Simulation summary

Formula	Space group	Method	Result	expt.
Y3Fe5O12	Ia-3d	r2SCAN with spin–orbit coupling	spin-only magnetisation 0.24 T	saturation magnetisation = 0.17 T (garnet)
Mn1 Ta6 W5	No. 71	r²SCAN	cell volume per atom 16.6 Å^3/atom	-
Pt1 Rh1 S4	No. 12	r2SCAN+rVV10	volume-specific absorption cross-section σ_abs/V of a small sphere in H₂O (400–700 nm) 11 μm²/μm³; volume-specific absorption cross-section σ_abs/V of a small sphere in H₂O (700–1350 nm) 6.8 μm²/μm³	-
NaGeNbO5	P21/c	r²SCAN	me* (DOS) 1.4 m_0; effective density of states in the conduction band at room temperature 4.4e+19 cm^-3; energy separation to the next conduction band 0.27 eV; effective hole mass 4.3 m_0; effective hole mass for density of states calculations 4.3 m_0; effective density of states in the valence band at room temperature 2.2e+20 cm^-3	-